According to r2SCAN+rVV10, Sr2BiNbO6 in Amm2 has an effective mass of electrons of 0.83 mₑ.
At the DFT-PBEsol level, Na2BaNI in P4/mmm (remark: without LO-TO splitting) shows a highest Γ-point phonon frequency of 282 cm⁻¹.
At the GFN1-xTB (tight binding) level, Ga$_{5}$AlN$_{6}$ in Cm, No. 8 shows a mean atomic volume of 12.9 Å^3/atom.
At the GLLB-SC level, a freestanding sheet of HfZrS$_{4}$ (remark: doubtful) shows an effective mass of electrons of 0.46 mₑ.
At the PBE+D3(BJ) level, W3MoSe8 in Imm2 (-0.75% biaxial strain in the (010) plane) shows a mean atomic volume of 19.6 Å^3/atom.
At the GFN1-xTB (tight binding) level, Ti3C2 in R3m (+2% biaxial strain in the (0001) plane) shows a strain energy E$_{s}$ of 10.95 meV atom⁻¹ and a ⟨σ$_{∥}$⟩ (tension positive) of 6.642 GPa.
According to B3LYP, SbBN$_{2}$ in C2/m, No. 12 ((100)-plane biaxial strain: -2.4%) has a computed minimum vertical band gap of 1.742 eV.
At the r2SCAN+D3(BJ) level, Hf$_{4}$N$_{3}$ in I4/mmm, No. 139 ((001)-plane biaxial strain: +1%) shows a near-Fermi-level density of states (DOS, window half-width ≈ 0.2 eV) of 0.440 states/eV per atom, a strain energy E$_{s}$ of 3.910 meV atom⁻¹ and a ⟨σ$_{∥}$⟩ (tension positive) of 4.726 GPa.